Computed values

DFT-r2SCAN predicts that Ba2 Nb3 O10 Tl1 (P4/mmm) has a NN Nb–O separation of 1.76 Å, a NN Ba–O separation of 2.77 Å and a NN Tl–O separation of 3.15 Å. r²SCAN+U gives Cu1 F6 Sr2 (I4/mmm) a NN Cu–F separation of 1.86 Å and a NN Sr–F separation of 2.46 Å. DFT-r2SCAN predicts that La1 Pt2 (P6/mmm) has a distance between nearest platinum atoms of 2.59 Å and a NN La–Pt separation of 3.26 Å. r²SCAN+rVV10 gives Ba4 Sb4 Sn1 (P42/nmc) a NN Sn–Sb separation of 2.83 Å and a NN Ba–Sn separation of 3.50 Å. DFT-r2SCAN gives Ca6 Cu3 Ge5 (Cm) a NN Cu–Ge separation of 2.52 Å, a distance between nearest germanium atoms of 2.55 Å, a NN Ca–Cu separation of 2.96 Å and a NN Ca–Ge separation of 3.00 Å. DFT-r2SCAN predicts that F6 Na1 Pa1 (Fm-3m) has a NN Pa–F separation of 2.10 Å and a NN Na–F separation of 2.28 Å. DFT-r2SCAN predicts that Ga6 Pd7 Sc4 (Im-3m) has a NN Pd–Ga separation of 2.57 Å and a NN Sc–Pd separation of 2.92 Å. DFT-r2SCAN predicts that Nb1 Pt1 Rh1 V1 (Pmmm) has a NN Nb–Rh separation of 2.75 Å and a NN V–Pt separation of 2.75 Å. r²SCAN+rVV10 gives Ba2NiAs2 (C2/m) a NN Ni–As separation of 2.32 Å and a NN Ba–As separation of 3.32 Å. DFT-r2SCAN predicts that CaCo6Sb4 (P-6m2) has a NN Co–Sb separation of 2.48 Å, a distance between nearest cobalt atoms of 2.61 Å and a NN Ca–Sb separation of 3.05 Å. DFT-r2SCAN gives Li12 N6 U1 (R-3) a NN Li–N separation of 2.01 Å and a NN U–N separation of 2.23 Å. r²SCAN+rVV10 gives Ag2 Cu1 Ge1 Te4 (I-4) a NN Cu–Te separation of 2.53 Å, a NN Ge–Te separation of 2.62 Å and a NN Ag–Te separation of 2.73 Å.